Computed values

Calculations on orthorhombic yttrium indium oxide (pressurized to 6 GPa) with PBEsol yield a static permittivity of 39.9. As measured, YInO3 (hexagonal, P63cm) at ambient pressure has a static permittivity of 10 (298 K, impedance analysis).

With PBEsol, we obtain for Cu3SbTeS3 (#160) a longitudinal speed of sound in a polycrystal of 4.094 km/s, a transverse speed of sound in a polycrystal of 1.765 km/s and an elastic Debye temperature of 215.9 K.

With PBEsol, we obtain for Sc2VMoGa2 (#115) (remark: doubtful) a largest spin moment on one atom of 0.092 μB.

Calculations on MgSn5 (#187) with PBEsol yield a resistivity times mean free path, ρλ (along c) of 10.57 10⁻¹⁶ Ω m².

With PET-MAD-S 1.6 (machine-learned potential), we obtain for ordered MoSi0.5Ge1.5 (#38) a bulk modulus of 166 GPa.

With r²SCAN, we obtain for cubic LiRhO2 a lattice constant a of 8.477 Å, a density of 6.186 g/cm³ and a mean distance to the nearest neighbour of 2.093 Å.

With PBEsol, we obtain for Cu2Sc2STe3 (#5) an energy of formation of -0.85 eV/atom.

Calculations on Fe5Ni (#123) with PBEsol+DMFT (remark: not the ground state) yield a largest lasting moment of a d shell in the paramagnet of 1.925 μB and a largest instantaneous moment of a d shell of 2.443 μB.

Calculations on La2LuAlS6 (R3) with PBEsol yield an elastic Debye temperature of 258.4 K.

Calculations on Ga2AlP2As (Imm2) with r²SCAN yield a lowest optical phonon at the zone centre (negative if imaginary) of 103.8 cm⁻¹, a mean lattice thermal conductivity at 300 K of 42.97 W/(m K) and a mean lattice thermal conductivity at 300 K with a single isotope of each element of 44.02 W/(m K).

With r²SCAN+D3(BJ), we obtain for SbS2 (C2/m) a lattice constant a of 13.68 Å, a lattice constant b of 3.923 Å, a lattice constant c of 5.497 Å, a density of 4.434 g/cm³, a mean distance to the nearest neighbour of 2.320 Å and a β of the conventional cell of 109.3 °.

Calculations on NiB (Pnma) with r²SCAN yield a lowest optical phonon at the zone centre (negative if imaginary) of 174.8 cm⁻¹.